{"formula": "Hg2NiF8", "sg": "C2/m, monoclinic", "xc": "r²SCAN+U+rVV10", "electron effective mass m* [m0]": 2.10}